Calculations on the reaction OH(surface) + HBr(g) → Br(surface) + H2O(g) on a-InGaZnO4 with surface OH (rearranged structure) after OH → Br exchange at 5.2 sites/nm² (1.16 nm² supercell) with RPA@PBEsol//r2SCAN+rVV10 (remark: not checked against measurements; a rebuilt layer, which a real surface needn't reach; one patch of a glass that a learned potential made) yield a mean reaction energy (from zero up to this coverage) of -0.61 eV.